Computed values

Task: estimate the r2SCAN result for Hf4N3 (space group R3m, No. 160).
Answer: tensile strain at maximum stress 12 % and σ_ideal (tension ∥ c) 28.6 GPa